Crystal; Case; Functional; Remark; Initial-state O 1s binding-energy shift (relative to its element's mean in the defect-free film) [eV]; Initial-state O 1s binding-energy shift (relative to the same atom without the defect) [eV]
amorphous In2O3; "O atom (bonded to 4 In; to 3 In without the defect; 2.68 Å from the defect) at interstitial H (charge -1; as a hydroxyl; nearest metals In at 2.5 Å, In at 2.6 Å, In at 2.8 Å, In at 2.8 Å and In at 3.0 Å)"; r²SCAN; "not checked against measurements; a learned potential made the glass; it may ionize in a larger cell; metals trap two of the electrons, and in HSE06 such forms are almost never as stable as charge +1; includes a lasting rearrangement of the glass; without the cell's charged background, about 0.2 eV higher per unit of positive charge; with the core hole its sign may differ"; -0.12; -0.04
Ga-Zn-O in the amorphous phase (Ga:Zn at. ratio 5:1); "O atom (bonded to 2 Ga and 1 Zn; 3.98 Å from the defect) at an O vacancy (charge 0; the missing O was bonded to 3 Ga; nearest metals Ga at 1.5 Å, Ga at 1.7 Å, Ga at 2.4 Å, Ga at 3.1 Å and Ga at 3.4 Å)"; r²SCAN; "not checked against measurements; a learned potential made the glass; with the core hole its sign may differ"; 0.14; 0.04